At the r2SCAN meta-GGA level, an O atom (bonded to 1 In and 2 Zn; 3.89 Å from the defect) at an O vacancy (charge +2; the missing O was bonded to 1 In, 1 Ga and 1 Zn; nearest metals Zn at 2.0 Å, In at 2.3 Å, Ga at 2.9 Å, Zn at 3.2 Å and Ga at 3.3 Å) in low-density amorphous InGaZnO4 (4.75 g/cm³) (remark: not checked against measurements; a learned potential made the glass; without the cell's charged background, about 0.2 eV higher per unit of positive charge; with the core hole its sign may differ) shows a ΔEB(O 1s, initial state) with respect to the pristine-film O average of -0.24 eV and an initial-state ΔBE(O 1s) vs. the same atom without the defect of 0.13 eV.

At the r2SCAN meta-GGA level, an O atom (bonded to 1 In and 2 Zn; to 1 In and 3 Zn without the defect; 3.04 Å from the defect) at an O vacancy holding two H (charge 0; as two H on metals; the missing O was bonded to 3 In and 1 Zn; nearest metals In at 2.1 Å, Zn at 2.1 Å, In at 2.2 Å, In at 2.6 Å and Zn at 2.9 Å) in In-Zn-O in the amorphous phase (In:Zn at. ratio 1:3) (remark: not checked against measurements; a learned potential made the glass; with the core hole its sign may differ) shows a ΔEB(O 1s, initial state) with respect to the pristine-film O average of -0.03 eV and an initial-state ΔBE(O 1s) vs. the same atom without the defect of -0.01 eV.

According to r2SCAN meta-GGA, an O atom (bonded to 1 In and 3 Zn; 3.34 Å from the defect) at an O vacancy holding one H (charge -1; as H on metal; the missing O was bonded to 3 In and 1 Zn; nearest metals Zn at 1.8 Å, In at 1.8 Å, In at 2.2 Å, Zn at 2.9 Å and In at 3.2 Å) in In-Zn-O in the amorphous phase (In:Zn at. ratio 2:1) (remark: not checked against measurements; a learned potential made the glass; it may ionize in a larger cell; metals trap two of the electrons, and in HSE06 such forms are almost never as stable as charge +1; without the cell's charged background, about 0.2 eV higher per unit of positive charge; with the core hole its sign may differ) has a ΔEB(O 1s, initial state) with respect to the pristine-film O average of 0.26 eV and an initial-state ΔBE(O 1s) vs. the same atom without the defect of 0.02 eV.